Computed values

Formula & System & Functional & Remark & Result \\
\hline
Co/Si-terminated CoSi$_2$(110) with adsorbed CH$_3$NC(CH$_3$)NCH$_2$ & - & rev-vdW-DF2 & - & nearest surface Si distance from adsorbate C 1.95 Å; nearest surface Si distance from adsorbate N 1.80 Å; nearest surface Co distance from adsorbate N 1.96 Å; maximum C–N bond distance in the adsorbate 1.46 Å; intramolecular C–C bond length of the adsorbed species 1.50 Å \\
CH2 adsorbed on Ru/Si-terminated CsCl-type RuSi(110) precovered with 8.2 CH3 per nm² & 0.97 nm² cell & rev-vdW-DF2 & the surface itself rearranges & nearest surface Si distance from adsorbate C 1.84 Å; nearest surface Ru distance from adsorbate C 2.15 Å; nearest surface Ru distance from adsorbate H 1.94 Å; maximum C–H bond distance in the adsorbate 1.16 Å \\
CH2CHCH2 adsorbed on Si-terminated MnP-type RhSi(011) (axes b < a < c) precovered with 15.2 Si per nm² & 1.58 nm² cell & rev-vdW-DF2 & - & nearest surface Si distance from adsorbate C 1.91 Å; maximum C–H bond distance in the adsorbate 1.11 Å; intramolecular C–C bond length of the adsorbed species 1.55 Å \\
CH adsorbed on the Si-terminated NbSi$_2$(10$\bar{1}$2) surface pre-covered by 2.0 N nm⁻² & slab cell with a surface area of 1.53 nm² & rev-vdW-DF2 & the surface itself rearranges; the search may have missed a lower arrangement of the layer & nearest surface Si distance from adsorbate C 1.82 Å; nearest surface Nb distance from adsorbate C 2.33 Å; C–H bond distance in the adsorbate 1.10 Å \\
CHOH adsorbate on a Mo/Si-terminated (110) slab of tetragonal MoSi$_2$ & - & rev-vdW-DF2 & - & nearest surface Si distance from adsorbate C 1.96 Å; nearest surface Mo distance from adsorbate C 2.68 Å; nearest surface Mo distance from adsorbate O 2.27 Å; C–H bond distance in the adsorbate 1.10 Å; C–O bond distance in the adsorbate 1.50 Å; O–H bond distance in the adsorbate 0.98 Å \\
CH2CHCH adsorbed on Ni-terminated δ-Ni2Si(100) (axes b < a < c) precovered with 5.7 SiCl per nm² & 1.05 nm² cell & rev-vdW-DF2 & the layer rearranges into a higher form than its reference, and a lower one may exist & nearest surface Si distance from adsorbate C 1.87 Å; nearest surface Ni distance from adsorbate C 2.03 Å; C–H bond distance in the adsorbate 1.10 Å; longest C-C bond length in the adsorbate 1.48 Å \\
cyclo[CH(SiI$_3$)CHCHCHCH] ring on Si-terminated ZrSi$_2$(021) with lattice constants c < a < b & - & rev-vdW-DF2 & - & nearest surface Si distance from adsorbate C 2.00 Å; maximum I–Si bond distance in the adsorbate 2.47 Å; Si–C bond distance in the adsorbate 1.91 Å; longest C-C bond length in the adsorbate 1.56 Å \\
Pt(CH3)3Cp adsorbed on Si-terminated PtSi(011) (axes b < a < c) precovered with 2.5 H per nm² & 1.58 nm² cell & rev-vdW-DF2 & - & nearest surface Si distance from adsorbate C 2.15 Å; maximum Pt–C bond distance in the adsorbate 2.37 Å; longest C-C bond length in the adsorbate 1.48 Å \\
CH$_3$NCH$_2$ on Si-precovered (14.8 nm⁻²), Si-terminated Mo$_3$Si(110) & slab cell with a surface area of 1.35 nm² & rev-vdW-DF2 & the surface itself rearranges; the layer has a lower arrangement that the search missed & nearest surface Si distance from adsorbate C 1.97 Å; nearest surface Si distance from adsorbate N 1.76 Å; maximum C–H bond distance in the adsorbate 1.11 Å; C–N bond distance in the adsorbate 1.46 Å \\